First-principles data

compound	system	theory	remark	result
a free-standing (111) film of 5 cation layers cut from polar orthorhombic (Pca21) HfO2	polar axis c, at +3% biaxial strain, with 1 × (OH⁻ added on the positive face and H⁺ added on the negative face) per 48 Å² cell	r²SCAN+rVV10	not checked against measurements	polar displacement in the film's middle as a share of the bulk's (along the bulk's direction) 108 %; polar displacement of the cations relative to the anions in the film's middle (in-plane magnitude) 0.220 Å; polar displacement of the cations relative to the anions in the film's middle (toward the positive face) 0.164 Å
gas-phase reaction ZrCp2(OiPr)2 → ZrCp2(OH)(OiPr) + propene	-	PBE0-D3(BJ)	not checked against measurements	reaction enthalpy at 298 K 82.5 kJ/mol; reaction entropy at 298 K and 1 bar 192 J/(mol K)
tetragonal (P42/nmc) Hf0.5Zr0.5O2 with Ge on 6.25% of the cation sites	clamped to the polar phase's (111) plane at -3% biaxial strain, in its own lowest orientation, one quasi-random Hf15Zr15Ge2O64 cell	DFT (LDA)	the same calculation in r2SCAN+rVV10 missed its lab check; the tetragonal cell is distorted, and is tetragonal only on average	energy relative to the antipolar Pbca film -35.0 meV per formula unit
tungsten–osmium neutral-atom pair in isolation	lowest-lying state found, taken as positive with the positive pole at Os	scalar-relativistic r²SCAN	-	dipole moment (1 Å apart) -1.42 D; dipole moment (1.1 Å apart) -1.45 D; dipole moment (1.2 Å apart) -1.06 D; dipole moment (1.3 Å apart) -0.80 D; dipole moment (1.4 Å apart) -0.66 D; dipole moment (1.5 Å apart) -0.65 D
amorphous SiO2 with 1.4 free OH per nm²	etch step (*O)3Si(OH) + HF(g) → (*O)2SiF(OH) + *OH (HF breaking the Si-O back bond, with a neighbouring group of the surface as the proton's relay), at the Si that starts bonded to O at 1.62, O at 1.64, O at 1.64 and O at 1.66 Å, whose 1.64 Å bond breaks, 1.45 nm² cell	transition-state theory on HSE06-D3(BJ)//r²SCAN+rVV10 with a ωB97M-V cluster correction	r2SCAN+rVV10 missed its lab check on barriers; one patch of a glass that a learned potential made; one site of one small amorphous model; other bonds change too; the surface is metastable, as it has a lower form	log10 of the rate of crossing the barrier in s⁻¹ (from the gas at 1 Torr, per free site, 25 °C) -15.7; log10 of the rate of crossing the barrier in s⁻¹ (from the gas at 1 Torr, per free site, 250 °C) -8.0; log10 of the rate of crossing the barrier in s⁻¹ (from the gas at 1 Torr, per free site, 600 °C) -3.9; log10 of the rate constant of crossing the barrier in s⁻¹ (from the adsorbed state, 25 °C) -12.2; log10 of the rate constant of crossing the barrier in s⁻¹ (from the adsorbed state, 250 °C) -1.9; log10 of the rate constant of crossing the barrier in s⁻¹ (from the adsorbed state, 600 °C) 3.4
amorphous In-Ga-Zn oxide (In:Ga:Zn = 2:1:1)	O atom (bonded to 2 In and 2 Zn at 2.00 to 2.19 Å), defect-free, quenched sample 4	HSE06 on r²SCAN geometries	such values missed their lab check; a learned potential made the glass	quadrupole coupling C_Q of ¹⁷O 3.15 MHz
Gd in place of Al at the 180° domain wall on (10-10) in wurtzite AlN	the zigzag inversion boundary IDB*, charge 0, one defect per 93 Å² of wall	r²SCAN+rVV10	not checked against measurements	binding energy to the wall (positive if they attract) 0.036 eV; size of its energy difference between the two domains 0.000 eV
gaseous Si(NMe2)2(OMe)	name: bis(dimethylamido)(methoxo)silicon	ωB97M-V//ωB97X-D3(BJ)	not checked against measurements	vertical ionization energy 6.68 eV; adiabatic ionization energy 5.18 eV; vertical electron affinity 0.35 eV; adiabatic electron affinity 1.20 eV; anion vertical detachment energy 2.04 eV